monoclinic HfO2 (P21/c), C–La defect pair (CO–LaHf), O sublattice position coordinated by 4 Hf atoms, mean separation 2.20 Å, total spin magnetization 0 μB (charge state -1), 1 μB (charge state -2), metastable state of the -1 defect
functional: DFT-HSE06
remark: a lower electronic state was found; such energies were too low in their lab check
vertical photoluminescence energy for electron capture at charge -1: 2.19 eV
E_opt (vertical), electron photoionization to the conduction band from charge -2: 3.90 eV